Calculated properties

The (010) facet of monoclinic ordered Hf₀.₅Ti₀.₅O₂ (space group P2₁/m, #11) (5.5 Å film) was studied in SCAN (remark: doubtful: the cell's symmetry or starting geometry may have kept it from a lower structure), where its ionisation energy equals 7.69 eV.